Calculations on As on Hf's site in monoclinic HfO2 (P21/c) (charge -2, spin 1/2, about C1 symmetry) with HSE06 (remark: this charge is never the stable one) yield a net spin on all the As atoms of 0.62 electrons, a net spin on all the Hf atoms of 0.05 electrons and a net spin on all the O atoms of 0.33 electrons.
With transition-state theory with Eckart tunneling on PW6B95-D3(BJ)//ωB97X-D3(BJ), we obtain for the gas-phase reaction NH3 + SiF(OSiH3)3 → HF + Si(NH2)(OSiH3)3 (second reactant: a molecular model of a fluoride; surface modeled: silica) (remark: not checked against measurements) a log10 of the rate constant in cm³ molecule⁻¹ s⁻¹ (100 °C, high-pressure limit) of -27.5, a log10 of the rate constant in cm³ molecule⁻¹ s⁻¹ (200 °C, high-pressure limit) of -24.6, a log10 of the rate constant in cm³ molecule⁻¹ s⁻¹ (300 °C, high-pressure limit) of -22.7 and a log10 of the rate constant in cm³ molecule⁻¹ s⁻¹ (400 °C, high-pressure limit) of -21.4.
With RPBE, we obtain for a single Mo adatom on Mg-substituted Ta(110) (Mg in 1/4 of the top layer) (remark: the same calculation in r2SCAN+rVV10 missed its lab check on metal adatoms; the adatom is metastable, as it's lower once it enters or rearranges the surface; the added element's arrangement is assumed) an adsorption energy from the free atom (negative if bound) of -4.543 eV.
With PBEsol, we obtain for P impurity at the Σ5 (210)[001] symmetric tilt grain boundary in face-centered cubic Ir (1 solute atom per 0.83 nm²) (remark: the same calculation in r2SCAN missed its lab check) a segregation energy from a substitutional site in bulk Ir (negative if bound) (most stable site) of -2.13 eV.